DFT results

ScNi₄Cu (F-43m) by hybrid DFT (HSE06) → bulk modulus B 164 GPa
ScPd₂AgGa₂ (P-3m1) by DFT (PBEsol) → bulk modulus B 127 GPa
TiAg₂Al (Fm-3m) by DFT (PBEsol) → bulk modulus B 130 GPa
Hf₂ZrAl₃ (Cmmm) by hybrid DFT (HSE06) → bulk modulus B 113 GPa
Al5P4Sb (I-4) by DFT (PBEsol) → bulk modulus B 79 GPa
CsK₂YNb₂O₈ (P-3m1) by SevenNet-l3i5 (machine-learned potential) → bulk modulus B 38 GPa
Ti₂HfBi (P4/mmm) by hybrid DFT (HSE06) → bulk modulus B 119 GPa
ZrCdCu (P-6m2) by MACE-MPA-0 (machine-learned potential) → bulk modulus B 96 GPa